Within DFT-r2SCAN, YHf2Ga9 [P4/mmm] is found to have a bulk modulus B of 94 GPa. I4/m Ti5Se4(100) on F-43m ZnSe(110) was studied in r2SCAN+rVV10, where its minimum interfacial distance equals 2.86 Å and its potential step due to the interface dipole equals -0.821 eV. Im-3m Cs(100) on Fm-3m Pt(100) was studied in r2SCAN+rVV10, where its W_sep equals 1.78 J/m^2, its minimum interfacial distance equals 3.05 Å and its contact potential difference (CPD) equals -3.79 eV. Within r2SCAN+rVV10, a P21/m TaS3 (10-1)/P42/mnm SnO2 (100) stack (remark: this method failed a lab check: work of separation) is found to have a W_sep of 0.435 J/m^2. Fd-3m LaNi2(111) on F-43m AlSb(100), fit 4 was studied in r2SCAN+rVV10 with HSE06 band edges (remark: this method failed a lab check: a barrier's change between two metals on one substrate), where its barrier height Φ_Bn equals 0.907 eV and its barrier height Φ_Bp equals 0.647 eV. HfTa3Ti2 [P3m1, No. 156] was studied in DFT-r2SCAN, where its formation enthalpy equals 0.1 eV/atom. Within r2SCAN+rVV10 with HSE06 band edges, a Fm-3m CdF2 (111)/C2/c PrNbO4 (110) stack, coincidence cell 2 (remark: 4f levels left out) is found to have a valence-band offset (CdF2 minus PrNbO4) of -2.74 eV and a conduction-band offset (CdF2 minus PrNbO4) of -2.75 eV. Within r2SCAN+rVV10 with HSE06 band edges, P-3m1 Mg3Sb2 (0001) with a Fm-3m Al (100) overlayer, coincidence cell 2 (remark: this method failed a lab check: a barrier's change between two metals on one substrate) is found to have a barrier height Φ_Bn of 0.436 eV and a barrier height Φ_Bp of 0.0820 eV. In0.5625Ga0.4375As/In0.75Al0.25P on InP(001) was studied in HSE06 + SOC, where its conduction-band offset (In0.75Al0.25P minus In0.5625Ga0.4375As) equals 0.654 eV, its valence-band offset (In0.5625Ga0.4375As minus In0.75Al0.25P) equals 0.504 eV, its calculated band gap of In0.5625Ga0.4375As equals 0.601 eV and its calculated band gap of In0.75Al0.25P equals 1.76 eV. a P63/mmc ZrNi3 (10-10)/Fm-3m CaO (100) stack was studied in r2SCAN+rVV10 (remark: this method failed a lab check: work of separation), where its W_sep equals 1.36 J/m^2. La3Ir on amorphous ZrO2 was studied in r2SCAN with HSE06 band edges (remark: a learned potential made the glass; doubtful), where its barrier height Φ_Bp equals 4.33 eV. Within r2SCAN+rVV10, a F-43m CdS (110)/P21/c SrBiO3 (10-1) stack, coincidence cell 2 is found to have a W_sep of 1.02 J/m^2, a minimum interfacial distance of 2.22 Å and a potential step due to the interface dipole of 1.99 eV. Within r2SCAN+rVV10, the C-terminated MoC (0001)–Mo (110) interface is found to have a W_sep of 8.34 J/m^2, a work of adhesion (capped at twice the metal surface energy) of 6.74 J/m^2, a contact angle of 0 deg and an equilibrium interface separation d_eq of 1.39 Å. Within DFT-r2SCAN, As2Mn2Na2O2Ti [I4/mmm, No. 139] is found to have a maximum local magnetic moment of 3.72 μ_B, a volume magnetization μ_0M of 0.00 T and an E(lowest non-FM order) − E(FM) of -534.2 meV per magnetic atom. Within r2SCAN+rVV10 with HSE06 band edges, a F-43m ZnTe (110)/P63mc CdS (11-20) stack, coincidence cell 2 is found to have a valence-band offset (ZnTe minus CdS) of 1.17 eV and a conduction-band offset (ZnTe minus CdS) of 1.02 eV. F-43m ZnS (110) with a Fm-3m TiC (100) overlayer was studied in r2SCAN+rVV10 with HSE06 band edges (remark: this method failed a lab check: a barrier's change between two metals on one substrate), where its barrier height Φ_Bn equals 1.92 eV and its barrier height Φ_Bp equals 1.49 eV. Within r2SCAN+rVV10, Fm-3m Ni(111) on P-3m1 La2O3(0001) is found to have a minimum interfacial distance of 2.12 Å and a potential step due to the interface dipole of 2.13 eV. a P63mc CdS (11-20)/R-3c Ba3W2O9 (01-12) stack was studied in r2SCAN+rVV10 with HSE06 band edges, where its valence-band offset (CdS minus Ba3W2O9) equals 1.16 eV and its conduction-band offset (CdS minus Ba3W2O9) equals -1.57 eV. Within DFT-r2SCAN, HfSi2 on Ge(111) is found to have an energy per unit interface area of 0.731 J/m^2. a F-43m AlAs (110)/Pnnm InS (010) stack was studied in r2SCAN+rVV10 with HSE06 band edges, where its valence-band offset (AlAs minus InS) equals 0.150 eV and its conduction-band offset (AlAs minus InS) equals 0.243 eV. an Ia-3 La2O3 (110)/Amm2 BaTiO3 (010) stack was studied in r2SCAN+rVV10, where its W_sep equals 1.92 J/m^2, its minimum interfacial distance equals 1.90 Å and its potential step due to the interface dipole equals -1.64 eV. Within r2SCAN+rVV10, a R-3 CaSnO3 (01-12)/F-43m BN (100) stack is found to have a W_sep of 2.57 J/m^2, a minimum interfacial distance of 1.40 Å and a potential step due to the interface dipole of -2.07 eV. Within r2SCAN+rVV10, a P42/mnm Ti2N (210)/F-43m ZnS (110) stack (remark: this method failed a lab check: work of separation) is found to have a W_sep of 2.24 J/m^2. Pnma Li3PO4(110) on Pna21 ZnSiN2(120), fit 3 was studied in r2SCAN+rVV10, where its W_sep equals 1.26 J/m^2, its minimum interfacial distance equals 1.82 Å and its potential step due to the interface dipole equals -2.75 eV. Within r2SCAN+rVV10 with HSE06 band edges, P63mc CdSe(10-10) on R-3 Zn2SiO4(21-31) is found to have a valence-band offset (CdSe minus Zn2SiO4) of 1.43 eV and a conduction-band offset (CdSe minus Zn2SiO4) of -1.96 eV. I41md NbP(101) on F-43m GaSb(110) was studied in r2SCAN+rVV10 with HSE06 band edges (remark: this method failed a lab check: a barrier's change between two metals on one substrate), where its barrier height Φ_Bn equals 0.221 eV and its barrier height Φ_Bp equals 0.394 eV. Within r2SCAN with hybrid band edges, amorphous Al0.7La0.3O1.5 deposited on GaN (remark: a learned potential made the glass; this method failed a lab check: barrier for electrons) is found to have a conduction-band offset (Al0.7La0.3O1.5 minus GaN) of 2.44 eV. TlPbBiMg3In2O12 [R3] was studied in DFT-r2SCAN, where its density ρ equals 7.53 g/cm³, its energy relative to competing phases equals 11 meV per atom and its crystal binding energy relative to isolated atoms equals 4.32 eV/atom. Within r2SCAN+rVV10 with HSE06 band edges, a P-3m1 MgBr2 (0001)/Pnma Ca2GeO4 (100) stack is found to have a valence-band offset (MgBr2 minus Ca2GeO4) of -2.16 eV and a conduction-band offset (MgBr2 minus Ca2GeO4) of -2.15 eV. Within r2SCAN+rVV10, a P63/mmc Ti3AlC2 (0001)/Fd-3m Si (100) stack (remark: this method failed a lab check: work of separation) is found to have a W_sep of 3.72 J/m^2. Within HSE06 + SOC, the MgTe0.6875Se0.3125–MgSe heterointerface on a (001) GaSb substrate is found to have a conduction-band offset (MgSe minus MgTe0.6875Se0.3125) of -0.319 eV, a valence-band offset (MgTe0.6875Se0.3125 minus MgSe) of 0.965 eV, a calculated band gap of MgTe0.6875Se0.3125 of 2.72 eV and a calculated band gap of MgSe of 3.36 eV. P42/mnm RuO2(100) on F-43m GaSb(110) was studied in r2SCAN+rVV10, where its minimum interfacial distance equals 1.90 Å and its potential step due to the interface dipole equals 1.05 eV.